When the gas-phase dissociative electron attachment e⁻ + InH(NMe2) → InH + NMe2⁻ is calculated with ωB97M-V//ωB97X-D3(BJ) (remark: not checked against measurements), the thermodynamic energy threshold E_thr at 0 K is 0.58 eV.
When the gas-phase ion-pair formation e⁻ + tBuBr → CH3CBr(CH2)CH3⁺ (rearranged) + H⁻ + e⁻ (parent molecule: tert-butyl bromide) is calculated with PBE0-D3(BJ)//ωB97X-D3(BJ) (remark: not checked against measurements), the thermodynamic energy threshold E_thr at 0 K is 10.34 eV.
We ran B2GP-PLYP-D3(BJ)//ωB97X-D3(BJ) on the gas-phase dissociative electron attachment e⁻ + iPr → CMe2⁻ + H (parent molecule: isopropyl radical) (remark: not checked against measurements) and found that its thermodynamic energy threshold E_thr at 0 K is 4.12 eV.
When the reaction GaFBr₂(g) + e⁻ → GaBr₂⁺(g) + F(g) + 2e⁻ is calculated with ωB97M-V//ωB97X-D3(BJ) (remark: not checked against measurements), the thermodynamic energy threshold E_thr at 0 K is 12.90 eV.
We ran PBE0-D3(BJ)//ωB97X-D3(BJ) on the gas-phase dissociative ionization e⁻ + ZnMe(iBu) → Zn(iBu) + CH3⁺ + 2 e⁻ (remark: not checked against measurements) and found that its thermodynamic energy threshold E_thr at 0 K is 12.98 eV.
We ran PBE0-D3(BJ)//ωB97X-D3(BJ) on the gas-phase dissociative ionization e⁻ + GaH2(OEt) → GaH(OEt) + H⁺ + 2 e⁻ (remark: not checked against measurements) and found that its thermodynamic energy threshold E_thr at 0 K is 16.86 eV.
When the gas-phase dissociative electron attachment e⁻ + In(CH2Ph)Cl2 → InCl2⁻ + CH2Ph is calculated with B2GP-PLYP-D3(BJ)//ωB97X-D3(BJ) (remark: not checked against measurements; spin-contaminated), the thermodynamic energy threshold E_thr at 0 K is -1.03 eV.
We ran B2GP-PLYP-D3(BJ)//ωB97X-D3(BJ) on the electron-induced dipolar dissociation of gaseous BH₂(CF₃) into H⁻ and BH(CF₃)⁺ (remark: not checked against measurements) and found that its thermodynamic energy threshold E_thr at 0 K is 12.86 eV.
When the gas-phase ion-pair formation e⁻ + Ir(hfac)(C2H4) → Ir(hfac)⁻ + C2H4⁺ + e⁻ (hfac: hexafluoroacetylacetonato) is calculated with B2GP-PLYP-D3(BJ)//ωB97X-D3(BJ) (remark: not checked against measurements), the thermodynamic energy threshold E_thr at 0 K is 11.36 eV.
We ran r2SCAN-D4//ωB97X-D3(BJ) on the ionizing collision of an electron with a free CCl₂I₂ molecule producing CClI₂ + Cl⁺ + 2e and found that its thermodynamic energy threshold E_thr at 0 K is 15.66 eV.
When the gas-phase dissociative ionization e⁻ + HfMe → Hf⁺ + CH3 + 2 e⁻ is calculated with ωB97M-V//ωB97X-D3(BJ) (remark: not checked against measurements; spin-contaminated; an atom's spin-orbit lowering may be too small), the thermodynamic energy threshold E_thr at 0 K is 9.43 eV.
We ran B2GP-PLYP-D3(BJ)//ωB97X-D3(BJ) on the gas-phase ion-pair formation e⁻ + EtCOOH → CH3CHC(O)OH⁺ + H⁻ + e⁻ (parent molecule: propionic acid) (remark: not checked against measurements) and found that its thermodynamic energy threshold E_thr at 0 K is 11.86 eV.
We ran PBE0-D3(BJ)//ωB97X-D3(BJ) on the reaction CrO₂Br₂(g) + e⁻ → CrOBr₂⁺(g) + O(g) + 2e⁻ (remark: not checked against measurements; the double hybrid and the other functionals disagree) and found that its thermodynamic energy threshold E_thr at 0 K is 13.73 eV.
We ran B2GP-PLYP-D3(BJ)//ωB97X-D3(BJ) on the gas-phase dissociative ionization e⁻ + CoCl(tmeda) → CoCl + tmeda⁺ + 2 e⁻ (tmeda: tetramethylethylenediamine) (remark: not checked against measurements; the double hybrid and the other functionals disagree; spin-contaminated; an electronic state is unsure) and found that its thermodynamic energy threshold E_thr at 0 K is 9.96 eV.
We ran B2GP-PLYP-D3(BJ)//ωB97X-D3(BJ) on the IrO⁻ + OH channel of dissociative attachment to IrO(OH) in the gas phase (remark: not checked against measurements) and found that its thermodynamic energy threshold E_thr at 0 K is 2.65 eV.
When the gas-phase dissociative electron attachment e⁻ + SnH(NMe2) → SnH⁻ + NMe2 is calculated with B2GP-PLYP-D3(BJ)//ωB97X-D3(BJ) (remark: not checked against measurements), the thermodynamic energy threshold E_thr at 0 K is 1.70 eV.
When the gas-phase dissociative electron attachment e⁻ + ClNO → NO⁻ + Cl is calculated with ωB97M-V//ωB97X-D3(BJ) (remark: not checked against measurements), the thermodynamic energy threshold E_thr at 0 K is 1.43 eV.
We ran CCSD(T)//ωB97X-D3(BJ) on the Br-loss channel forming HfOBr⁻ in DEA to gaseous HfOBr₂ (remark: not checked against measurements) and found that its thermodynamic energy threshold E_thr at 0 K is 2.16 eV.
We ran ωB97M-V//ωB97X-D3(BJ) on the gas-phase dissociative electron attachment e⁻ + SnFI3 → SnI3⁻ + F (remark: not checked against measurements) and found that its thermodynamic energy threshold E_thr at 0 K is 0.56 eV.
We ran ωB97M-V//ωB97X-D3(BJ) on the gas-phase dissociative electron attachment e⁻ + Hf(tBu)(OMe)3 → Hf(tBu)(OMe)2 + OCH3⁻ (remark: not checked against measurements) and found that its thermodynamic energy threshold E_thr at 0 K is 3.93 eV.
We ran PBE0-D3(BJ)//ωB97X-D3(BJ) on OH⁻ formation from HfCl₂(OH)₂ by gas-phase DEA with loss of neutral HfCl₂(OH) (remark: not checked against measurements) and found that its thermodynamic energy threshold E_thr at 0 K is 4.00 eV.
When the gas-phase dissociative ionization e⁻ + HF → F⁺ + H + 2 e⁻ is calculated with ωB97M-V//ωB97X-D3(BJ) (remark: not checked against measurements), the thermodynamic energy threshold E_thr at 0 K is 23.18 eV.
When the Cl-loss channel forming WFCl₄⁻ in DEA to gaseous WFCl₅ is calculated with B2GP-PLYP-D3(BJ)//ωB97X-D3(BJ) (remark: not checked against measurements), the thermodynamic energy threshold E_thr at 0 K is -0.72 eV.
We ran PBE0-D3(BJ)//ωB97X-D3(BJ) on the gas-phase dissociative electron attachment e⁻ + Si(nPr)Cl3 → Si(nPr)Cl2 + Cl⁻ (remark: not checked against measurements) and found that its thermodynamic energy threshold E_thr at 0 K is 1.17 eV.